Calculated properties

bare rutile TiO2(110), ordered monolayer of the phosphonic acid C12H11O3P (R-PO(OH)2 → RPO3H* + H*, R = biphenyl-4-yl, H* on a surface anion), 3.49 molecules per nm², 2 per cell by rev-vdW-DF2 (remark: not checked against measurements; sensitive to the slab's thickness; protons moved, so the layer isn't quite the equation's product) => ΔE_rxn per molecule (vs uncoated surface + gas, negative if favourable) -2.98 eV, area-normalised energy of reaction between the uncoated substrate and the vapour (negative when exothermic) -10.4 eV/nm²
O substituting for N at the Σ5 (210)[001] symmetric tilt grain boundary in rock-salt TiN, one solute atom per 0.80 nm² by r²SCAN (remark: not checked against measurements) => free-surface minus interface segregation energy per solute atom (Rice-Wang, negative = embrittling), with the most stable site on either fracture surface -0.38 eV, change in ideal work of separation per area, solute in its most stable free-surface site on either side -0.08 J/m^2, ΔE_seg,surf vs substitutional site in bulk TiN, most stable site on either fracture surface, negative if bound -0.69 eV
RuAl(110)/Pca2_1-Hf0.5Zr0.5O2(001)/RuAl(110) heterostructure under short-circuit boundary conditions, 10 cation layers thick, ordered alloy, CsCl-type RuAl strained to match the film, abrupt interfaces, single domain, polarization relative to cubic fluorite by PBEsol with a finer k-mesh on r2SCAN+rVV10 geometries (remark: the same calculation in HSE06 missed its lab check) => Φ_n (P pointing away from the interface) 1.39 eV, Φ_n (P pointing toward the interface) 1.43 eV, p-type Schottky barrier with polarisation pointing away from the interface 2.65 eV, hole Schottky barrier height with polarization pointing toward the interface 2.60 eV
amorphous mixed oxide of indium, gallium and zinc in the atomic proportions 2:1:1, O atom (bonded to 3 In and 1 Ga; 3.28 Å from the defect) at an O vacancy with one H 2.6 Å away (charge -1; as H on metal; the missing O was bonded to 3 In; the metals nearest to the vacant site are In at 1.7 Å, In at 1.8 Å, In at 2.3 Å, In at 3.1 Å and Ga at 3.4 Å) by r²SCAN (remark: such values missed their lab check; a learned potential made the glass; it may ionize in a larger cell; metals trap two of the electrons, and in HSE06 such forms are almost never as stable as charge +1) => C_Q (e²qQ/h) of ¹⁷O -2.15 MHz, quadrupole asymmetry parameter η 0.61
Ru(CO)3 + PH3 → RuH(PH2)(CO)3 (gas phase, oxidative addition) by CCSD(T)//ωB97X-D3(BJ) (remark: the same calculation in ωB97M-V missed its lab check on transition metals' reaction enthalpies) => reaction enthalpy ΔH_r (298 K) -166.6 kJ mol⁻¹
amorphous InGaZnO4, In atom (with a share of the trapped electrons; neighbours O at 2.14, 2.18 and 2.33 Å; nearest metal Zn at 2.70 Å; 1.86 Å from the defect) at an O vacancy holding one H (charge -1; as H on metal; the missing O was bonded to 1 In, 1 Ga and 1 Zn; nearest metals Zn at 1.7 Å, In at 1.9 Å, Ga at 2.3 Å, Ga at 2.6 Å and Ga at 3.1 Å) by r²SCAN (remark: such values missed their lab check, which had only other elements; a learned potential made the glass; it may ionize in a larger cell; metals trap two of the electrons, and in HSE06 such forms are almost never as stable as charge +1) => ¹¹⁵In quadrupolar coupling constant C_Q -345 MHz, quadrupole asymmetry parameter η 0.72
reaction Cu(CF2C(O)CHC(CF3)O)(hfac)* → Cu(CF2C(O)CHC(CF3)O)* + hfac* on Al/Cu-terminated η2-CuAl(001) (axes b < c < a), hfac: hexafluoroacetylacetonate by rev-vdW-DF2 (remark: this method missed its lab check; only an estimate, as no saddle converged; further bonds break past the saddle) => reaction barrier measured from the adsorbed reactant 0.35 eV
the reaction Al(CH3)2Cl* → Al(CH3)Cl* + CH3* on Al/Ni-terminated NiAl(110) precovered with 7.5 Cl per nm², 0.94 nm² cell by RPBE//rev-vdW-DF2 (remark: only an estimate, as no saddle converged) => E_a,app (from the gas-phase reactant) 2.17 eV, change in apparent activation energy relative to the clean surface, both measured from the gas phase 2.11 eV
reaction Ru(EtCp)(dmpd)* → Ru(CH3C(CH)CHC(CH2)CH3)(EtCp)* + H* on Ru(10-15) precovered with 1.2 dmpd per nm², 1.69 nm² cell, dmpd: 2,4-dimethylpentadienyl by optB88-vdW//rev-vdW-DF2 (remark: the same calculation in rev-vdW-DF2 missed its lab check on clean surfaces' barriers) => reaction barrier measured from the adsorbed reactant 0.27 eV, E_a,app (from the gas-phase reactant) -1.85 eV, change in apparent activation energy relative to the clean surface, both measured from the gas phase 1.94 eV
fluorinated monoclinic ZrO2(-111) surface at a F coverage of 18.0 nm⁻², reaction Zr(OiPr)3* + F* + iPrOH(g) → Zr(OiPr)4* + HF(g) at a top Zr atom (originally bonded to 6 F; already out on the surface, 6.4 Å from its lattice site), rebuilt surface, 1.33 nm² simulation cell by ωB97M-V//r2SCAN+rVV10 (remark: not checked against measurements; includes a rearrangement of the surface; the surface has many rebuilt forms, and lower ones may exist; the surface is metastable, as it has a lower form) => ligand-uptake reaction energy 0.07 eV
dinickel silicide in Pnma, vacancy-assisted Y migration, substitutional on the Ni site, paired with a Ni vacancy, b < a < c setting by PBEsol on r2SCAN geometries (remark: not checked against measurements; an upper bound; activation energies built on it missed their lab check) => migration energy along [100] 1.65 eV, E_m (3D), upper bound 2.02 eV, highest saddle-point energy for solute jumps, relative to the most stable solute–vacancy pair 1.08 eV
amorphous mixed oxide of indium, gallium and zinc in the atomic proportions 2:1:3, In atom (bonded to 5 O; 3.44 Å from the defect) at interstitial H (charge -1; as H on metal; nearest metals Ga at 1.6 Å, Zn at 1.9 Å, Zn at 3.1 Å, In at 3.2 Å and In at 3.3 Å) by r²SCAN (remark: such values missed their lab check, which had only other elements; a learned potential made the glass; usually not the lowest form at this charge; includes a lasting rearrangement of the glass) => ¹¹⁵In quadrupolar coupling constant C_Q 171 MHz, quadrupole asymmetry parameter η 0.75
Cl on O's site in amorphous In-Ga-Zn oxide (In:Ga:Zn = 2:1:2), mean over sites by HSE (remark: a learned potential made the glass; not checked against measurements; some of the neutral vacancies are shallow in r2SCAN, and may ionise in a larger cell) => Fermi level, counted upwards from the conduction band minimum, at which the ion takes two electrons and parts into a neutral O vacancy and a distant ion (charge +1) 0.54 eV
α-Ga2O3 (R-3c) with Ce/(Ce+Ga) = 3.12% (1.3×10²¹ cm⁻³), periodic arrangement of neutral dopant atoms, cell size and shape as in the undoped r2SCAN bulk by r²SCAN (remark: not checked against measurements) => mean linear strain ε_lin if the fixed-cell constraint were released 0.631 %, c-axis lattice strain upon cell relaxation 0.113 %, linear strain transverse to c on releasing the cell constraint 0.890 %, fractional lattice constant change divided by dopant number density 4.87 Å^3, computed energy gap change attributable purely to doping-induced lattice strain -0.222 eV
a-SiO2 terminated by OH at an areal density of 4.1 nm⁻², band of the O-H stretch of weakly hydrogen-bonded OH bonded to Hf and Si (one mode per cell) at the reacting site after the step O-H* + O-Hf(OH)3* → (O)2Hf(OH)2* + H2O (earlier: HfCl4 binds at O-H and loses Cl as HCl, then H2O replaces the grafted group's Cl with OH, releasing HCl (three times)), computational cell 1.5 nm² in area by GGA-PBEsol (remark: not checked against measurements; one small patch, and a learned potential made the glass; the product may have lower forms; rough, from few k-points) => I_IR per cell (in-plane, x + y) 340 km/mol
reaction CH3CH2I* → CH2CH2I* + H* on Rh(111) precovered with 1.3 hfac per nm², 1.57 nm² cell, hfac: hexafluoroacetylacetonate by rev-vdW-DF2 (remark: not checked against measurements; an adsorbed state may be short-lived) => reaction energy at infinite separation of the adsorbed species 0.17 eV
one added water molecule, intact or split into two hydroxyls, in amorphous Ga-Zn oxide (Ga:Zn = 1:1), void-adjacent site average by r²SCAN (remark: a learned potential made the glass; not checked against measurements, and a related check on crystals missed) => energy of the dissociated state (two OH groups) relative to the molecular state -0.34 eV
near-interface Ga dangling bond (3 × N back bonds) with OH added, SiO2 on polar GaN faces, depth 0.7 Å in the GaN, Ga-polar (0001) face against SiO2, interface 1 by r²SCAN (remark: one site in one model; the site was built around H, so may be tight; a lower structure may be missing; the passivant also bonds to other atoms; its depth differs with its charge; not checked against measurements) => binding energy (positive if bound) relative to a free OH radical, Fermi level at the VBM of GaN 2.35 eV, binding energy relative to an isolated OH radical (positive if bound), E_F at the middle of the GaN gap 3.53 eV
amorphous mixed oxide of indium, gallium and zinc in the atomic proportions 3:2:1, In atom (with a share of the trapped electrons; neighbours O at 2.07, 2.17, 2.20 and 2.27 Å; nearest metal In at 2.79 Å; 2.82 Å from the defect) at interstitial H (charge -1; as a hydroxyl; nearest metals Ga at 2.4 Å, In at 2.8 Å, In at 3.0 Å, In at 3.2 Å and Ga at 3.2 Å) by LAK on r2SCAN geometries (remark: such values missed their lab check, which had only other elements; a learned potential made the glass; it may ionize in a larger cell; metals trap two of the electrons, and in HSE06 such forms are almost never as stable as charge +1; includes a lasting rearrangement of the glass; the sign means little, as η is near 1) => ¹¹⁵In quadrupolar coupling constant C_Q -355 MHz, quadrupole asymmetry parameter η 0.92
rutile germanium dioxide in P42/mnm, Ir substitutional on Ge, lowest formation energy configuration for each q by HSE (remark: not checked against measurements) => E(0/−) - E_VBM 2.81 eV, pressure dependence of the (0/-1) level above E_V, d(E_T − E_V)/dP 14 meV/GPa, d(E_C − E_T)/dp, 0/-1 level 39 meV/GPa
the aqueous cleavage of the Zr-O bond of Zr(OH)3-OZr(OH)3 (a cluster model of ZrO2) by acid hydrolysis with H3O⁺, 1 further explicit water, etchant at 1 mol/L, hydrolysis by PBE0-D3(BJ)/SMD//B3LYP-D4 (remark: this method missed its lab check; the change with temperature is unreliable; a structure keeps a stray imaginary mode; the metal has fewer neighbors than in many solids, so may react far more easily than its film; the metal may hold too few waters; with so few waters the barrier may be far off; ωB97M-V's barriers on metals are below measured ones; forms with a further bridge, which can be much lower, were left out) => decadic logarithm of the Eyring–Polanyi rate per bond in s⁻¹ at 80 °C with etchant at 1 mol dm⁻³ 5.7, decadic logarithm of the Eyring–Polanyi rate per bond in s⁻¹ at 160 °C with etchant at 1 mol dm⁻³ 6.9
aqueous H2O2–HF oxidation of the Ge–H bond of GeH2(GeH3)–H as a molecular model of germanium, one-step oxidation by 1 molar preassociated etchant with 3 added explicit waters by LC-ωPBE-D3(BJ)/SMD//B3LYP-D4 (remark: this method missed its lab check; B3LYP-D4 and ωB97M-V disagree, so the saddle may be misplaced; ωB97M-V's barriers for Ge and SiGe are far above those from measured etch rates) => maximum Gibbs energy rise from the reactants or any minimum to a later transition state at 25 °C 170.9 kJ mol⁻¹, log10 of the Eyring rate constant per bond (s⁻¹) at 25 °C and 1 M preassociated etchant -17.2
non-crystalline In-Zn oxide of metal composition In:Zn = 1:2, O atom (bonded to 2 In and 2 Zn; 3.29 Å from the defect) at an O vacancy holding two H (charge +2; as one H on metal and a hydroxyl; the missing O was bonded to 1 In and 3 Zn; nearest metals Zn at 1.9 Å, Zn at 2.0 Å, In at 2.2 Å, Zn at 2.2 Å and Zn at 2.8 Å) by HSE06 on r2SCAN geometries (remark: such values missed their lab check; a learned potential made the glass) => C_Q (e²qQ/h) of ¹⁷O 3.19 MHz
gas-phase dissociation ZrF(NMe2)⁺ → ZrF + NMe2⁺ (rearranged) by ωB97M-V//ωB97X-D3(BJ) (remark: not checked against measurements; a ground state's spin is unsure) => dissociation energy at 0 K 3.42 eV
the gas-phase oxidative addition RhCl3 + HBr → RhHBrCl3 by CCSD(T)//ωB97X-D3(BJ) (remark: the same calculation in ωB97M-V missed its lab check on transition metals' reaction enthalpies; a ground state's spin is unsure; a species has a lower, rearranged form) => reaction enthalpy ΔH_r (298 K) 24.2 kJ mol⁻¹
hydroxylated monoclinic ZrO2(-111), with 4.5 bridging OH per nm², C atom (in C11H19O2; bonded to 4 C; one of 2 alike) of reacted 2,2,6,6-tetramethyl-3,5-heptanedione (enol) (split into C11H19O2 (on Zr) and H (on O)), coverage 0.56 per nm² by r2SCAN on r2SCAN+rVV10 geometries (remark: other products may be lower) => ground-state partial charge on C from Bader analysis 0.07 e, Q_Bader of C (final state, incl. core-hole charge) -1.00 e, adsorbate Bader electron gain in the core-hole state (overstates charge transfer) 0.11, highest minus lowest initial-state C 1s core-level shift (CLS) among like atoms 0.09 eV
*N2O → *N2 + *O on Mo(110) predosed with oxygen to 10.7 atoms nm⁻², slab area 1.12 × 10⁻¹⁴ cm² per cell by harmonic transition-state theory on rev-vdW-DF2 (remark: this method missed its lab check on clean surfaces' barriers; the layer rearranges into a higher form than its reference, and a lower one may exist; an adsorbed state may be short-lived; it may split as it lands; the layer has a lower arrangement that the search missed) => log10(k_f/s⁻¹) at 200 °C 12.1, log10(k_f/s⁻¹) at 300 °C 12.3, log10(k_f/s⁻¹) at 400 °C 12.4
4H-silicon carbide, P-N pair (P_Si–N_i), lowest formation energy configuration for each q by HSE (remark: not checked against measurements) => relaxation volume ΔV_rel of the 0 charge state 7.9 Å^3, biaxial strain coefficient of the formation energy, (001) plane, tensile strain positive, charge state q = 0 -336 meV/%, strain derivative of the defect formation energy for uniaxial stress along [100] (tensile strain positive), charge state 0, minimum over defect orientations -217 meV/%, strain sensitivity of the defect formation energy under [100] uniaxial tensile stress, signed maximum over orientations (q = 0) 36 meV/%
formation of RhH(Me-amd)(GeH3)(CO)2 from Rh(Me-amd)(CO)2 and GeH4 by gas-phase oxidative addition, Me-amd: N,N'-dimethylacetamidinate by transition-state theory with Eckart tunneling on PBE0-D3(BJ)//ωB97X-D3(BJ) (remark: the same calculation in ωB97M-V missed its lab check on rates; may be far slower at low pressure) => log10 k at 100 °C (high-pressure limit, k in cm³ molecule⁻¹ s⁻¹) -19.1, log10 k at 200 °C (high-pressure limit, k in cm³ molecule⁻¹ s⁻¹) -18.0, log10 k at 300 °C (high-pressure limit, k in cm³ molecule⁻¹ s⁻¹) -17.2, log10 k at 400 °C (high-pressure limit, k in cm³ molecule⁻¹ s⁻¹) -16.6
polar orthorhombic HfO2 (space group Pca2_1) with 3.12% of the cations replaced by La and 3.12% by P, cell relaxed to zero stress, single Hf30LaPO64 SQS, all units switched together through Pbcm, oxygen penetrating the cation planes by r²SCAN (remark: not checked against measurements) => ferroelectric switching barrier 181.2 meV per formula unit, energy difference between the reversed and initial states at fixed dopant positions 7.6 meV per formula unit, spontaneous polarization P_s (half the switched charge along c) 75.0 μC cm⁻²
one C atom on free-standing monolayer 1H-WSe2 with one Se vacancy in the upper face, where it lands from above by r2SCAN+rVV10 => guest z-position relative to the sheet's mid-plane, positive upward 0.79 Å, Bader charge q on the C atom -1.04 e, magnetic moment in the PAW sphere of C 0.00 Bohr magnetons, closest C···W contact distance between guest and sheet 2.02 Å, largest atomic shift in the 2D host lattice 0.08 Å, net spin moment 0.00 Bohr magnetons
diffusion of the pair of substitutional Mn and a vacancy on Al sites along the Σ3 (111)[1-10] symmetric tilt grain boundary in CsCl-type IrAl by r²SCAN (remark: not checked against measurements) => segregation energy relative to the same defect in bulk IrAl (negative = favourable) 1.83 eV